Simulation summary

At the HSE06 level, a N–H defect pair (N_Si–H_i) in diamond cubic Si in Fd-3m (remark: shallow levels aren't counted) shows an only stable charge of 0 e.